DFT results

compound; symmetry; case; method; remark; result
dihafnium sulfide; P6₃/mmc; -; HISS; -; density of states within about 0.4 eV of the Fermi level 0.315 states/eV per atom
BaCaLa; P4/nmm; -; HSE06; -; density of states within about 0.2 eV of the Fermi level 1.088 states/eV per atom
In₈P₂As₃Sb₃; Cm; Zn_{In} (site 1 of 8), 1 in 24; r²SCANh; -; calculated gap between filled and empty levels 0.000 eV
PdPtZr₆; I4/mmm; (100) surface plane, 11.7 Å film; PBEsol; -; density of states within about 0.2 eV of the Fermi level 0.957 states/eV per atom
Al₂Ga₄P₃Sb₃; P3m1; v_{Ga}[0] (site 2 of 4), 36-atom cell, from the pure elements; r²SCAN+D3(BJ); doubtful: it includes the strain energy of another functional's geometry; formation energy 2.03 eV
SnGeIn4Se8; R3m; neutral Sn-on-In antisite (6-fold site), 28-atom cell, from the pure elements; r²SCAN+D3(BJ)-ATM+SOC; doubtful: it includes the strain energy of another functional's geometry; formation energy 0.76 eV
Pd₂Pt₃Fe₄; C2/m; (100) surface plane, 8.0 Å film; EAM (force field); -; surface energy 2.39 J/m2
Al₃NiMg₂; P6₃/mmc; v_{Ni}[0], 36-atom cell; PBEsol+DMFT; -; "largest lasting moment of a d shell in the paramagnet 0.019 μB; largest instantaneous moment of a d shell 0.939 μB"
AuPd₂Fe; P4/mmm; (110) surface plane, 5.9 Å film; r2SCAN; -; magnetic moment 1.02 μB/atom
VPtSe3Te; Pm; sheet, 1 layer; optB86b-vdW; -; magnetic moment 0.16 μB/atom
NiRu; P3m1; -; r2SCAN; -; density of states within about 0.4 eV of the Fermi level 1.286 states/eV per atom
cobalt distannide; I4/mcm; Cr_{Co}, 1 in 8; LDA; doubtful: it includes the strain energy of another functional's geometry; substitution energy 1.33 eV
PtCs₂I₂Br₂; Pmm2; -; HSE06; -; formation energy -1.30 eV/atom
HfRuSi; Pnma; -; r2SCAN; -; "lattice constant a 6.406 Å; lattice constant b 4.060 Å; lattice constant c 7.267 Å; density 10.81 g/cm³; mean distance to the nearest neighbour 2.551 Å; shortest distance between two atoms 2.424 Å"
AgLaSrSe₃; P2₁/m; (001) surface plane, 9.7 Å film; mBEEF; -; electron affinity 3.35 eV
BiAu₂Sr₂; P4/mbm; Pt_{Au}, 1 in 12; r2SCAN; -; density of states within about 0.4 eV of the Fermi level 0.491 states/eV per atom
Mg3Cd2HgTe6; P3m1; neutral Cd-on-Hg antisite, 48-atom cell; r2SCAN; -; "mean outward shift of the defect site's first shell of neighbours -0.007 Å; largest shift of a host atom 0.008 Å"
Cu₅Mo; P4/mmm; (110) surface plane, 7.2 Å film; r2SCAN; -; "mean distance to the nearest neighbour 2.470 Å; distance between the film's outermost nuclei 5.369 Å; shortest distance between two atoms 2.418 Å"
La6CN2O3; C2/m; -; r²SCAN+D3(BJ)-ATM; -; density of states within about 0.4 eV of the Fermi level 0.240 states/eV per atom
CoLaN₃; C2/m; Fe_{Co}, 12.5% Fe; PBEsol; -; "net spin moment of the cell 1 μB; largest spin moment on one atom 0.767 μB"
AlGaPt₂Sr₂; Ibam; -; PET-OMAD-S (machine-learned potential); without LO-TO splitting; highest zone-center phonon 311 cm-1
Mn2Pd3; I4/mmm; -; TM; not the ground state; magnetic moment 1.82 μB/atom
TaW2MoN4; P-6m2; (11-20) surface, 7.1 Å film; r²SCAN+SOC; doubtful: it includes the strain energy of another functional's geometry; surface energy 2.70 J/m2
AlMoTi₂; -; film with its surfaces parallel to the (110) planes, about 14 Å thick, with W for the outermost Ti; LDA+SOC; -; density of states within about 0.2 eV of the Fermi level 0.658 states/eV per atom
Cs2IrF6; Fm-3m; neutral Cs vacancy, 36-atom cell, from the pure elements; r²SCAN+D3(BJ); doubtful: it includes the strain energy of another functional's geometry; formation energy 4.60 eV
Sr2TaNbO7; Amm2; -; SevenNet-l3i5 (machine-learned potential); doubtful: the cell and its end members may not have kept one structure; energy of mixing from Sr2Ta2O7 and Sr2Nb2O7 in the Cmcm structure -0.065 meV/atom
Ti₅Ge; Cmmm; (100) surface plane, 5.8 Å film; HSE06; doubtful: it includes the strain energy of another functional's geometry; surface energy 1.83 J/m2
CoFe₃P₄; Pm; Ni_{Co}, 1 in 4; PET-OMat-S (machine-learned potential); -; substitution energy 0.28 eV
Ga₄PtRu₂; I4/mmm; Heᵢ[0], 28-atom cell, from the pure elements; PBEsol; -; formation energy 1.16 eV
Cd₃S₂Te; P6₃mc; Cd_{Te}[0], 48-atom cell; HISS; doubtful: the moment doesn't fit the electron count, so bands are partly filled on this k-mesh; "net spin moment of the cell 1.5 μB; largest spin moment on one atom 0.142 μB"
ZrCoGa; P-62m; (10-10) surface, 19.8 Å film; PBEsol; -; calculated band gap 0.00 eV
ordered GaAs₀.₅Sb₀.₅; I4̄2d; (110) surface plane, 6.3 Å film; PBEsol; -; surface energy 0.64 J/m2